LiEuN in P4$_{2}$/mmc, valence: 2 / PBEsol / repulsion U of the 4f shell by constrained occupation 6.40 eV
LiEuH$_{3}$ in Pm$\bar{3}$m, valence: 2 / PBEsol / repulsion U of the 4f shell by constrained occupation 6.10 eV